Zn5Au2Ni (space group I4/mmm)
functional: r²SCAN
Ni–Zn nearest-neighbor distance: 2.55 angstrom
minimum Zn–Zn interatomic distance: 2.55 angstrom
Au–Zn nearest-neighbor distance: 2.67 angstrom